DFT results

[LAK] CoInSn [F-43m]: D(E) averaged from about 0.2 eV below to about 0.2 eV above EF = 0.769 states/eV per atom, average electron speed at the Fermi level = 5.539 10⁵ m/s
[PBEsol] Fe3Ge [Fm-3m, cubic], no spin: D(E) averaged from about 0.2 eV below to about 0.2 eV above EF = 3.099 states/eV per atom, average electron speed at the Fermi level = 1.014 10⁵ m/s, total energy with respect to the ferromagnetically initialised solution = 335.7 meV per Fe atom
[PBEsol] epsilon-tantalum nitride [P-62m, hexagonal]: D(E) averaged from about 0.2 eV below to about 0.2 eV above EF = 0.098 states/eV per atom, E − E(WC-type) = -5.830 meV per atom
[LDA] LiCu4In [F-43m]: D(E) averaged from about 0.2 eV below to about 0.2 eV above EF = 0.428 states/eV per atom
[AM05] Pd2CoSn [F-43m, cubic]: D(E) averaged from about 0.2 eV below to about 0.2 eV above EF = 1.282 states/eV per atom, average electron speed at the Fermi level = 2.498 10⁵ m/s, spin polarisation in the vicinity of the Fermi level = -64.56 %, maximum local spin moment = 1.284 Bohr magnetons
[LDA] chromium(II) sulfide [P6_3/mmc, hexagonal], on the lattice of CrSe: D(E) averaged from about 0.2 eV below to about 0.2 eV above EF = 0.879 states/eV per atom, spin polarisation in the vicinity of the Fermi level = 17.55 %, maximum local spin moment = 2.637 Bohr magnetons, spin-orbit-induced magnetic anisotropy energy (positive for an easy axis) = -0.126 meV per atom, magnetocrystalline anisotropy energy density (positive for an easy axis) = -1.301 MJ/m³, orbital magnetic moment μL of the most magnetic species = -0.026 Bohr magnetons; vs experiment: unstrained CrS (monoclinic, C2/c): ordered moment = 3.4 μB (for Cr, neutron diffraction)
[PBEsol] Ca2Cu3Ga [R-3m]: D(E) averaged from about 0.2 eV below to about 0.2 eV above EF = 0.530 states/eV per atom, Voigt–Reuss–Hill shear modulus = 33.47 GPa, modulus of elasticity (Hill average) = 86.83 GPa, elastic constant C11 = 124.3 GPa, elastic constant C12 = 47.77 GPa, elastic constant C13 = 44.28 GPa
[mBEEF] PtGa [Pm-3m, cubic], on the lattice of PtAl: D(E) averaged from about 0.2 eV below to about 0.2 eV above EF = 0.359 states/eV per atom, average electron speed at the Fermi level = 8.687 10⁵ m/s
[PBEsol] ZnY2Cu2 [P4/mbm, tetragonal] (remark: doubtful): D(E) averaged from about 0.2 eV below to about 0.2 eV above EF = 0.795 states/eV per atom
[PBEsol] ordered PtSi0.25Ge0.75 [Pm, monoclinic], -2% biaxial strain in the (100) plane: D(E) averaged from about 0.2 eV below to about 0.2 eV above EF = 0.244 states/eV per atom, E_strained − E_unstrained = 9.248 meV per atom, direction-averaged in-plane stress σip (positive for tension) = -4.600 GPa
[r2SCAN] Sc2ZrNiCu2Al3 [Amm2, orthorhombic]: D(E) averaged from about 0.2 eV below to about 0.2 eV above EF = 0.508 states/eV per atom
[LDA] molybdenum diphosphide [Cmc2_1, orthorhombic], at 9 GPa: D(E) averaged from about 0.2 eV below to about 0.2 eV above EF = 0.154 states/eV per atom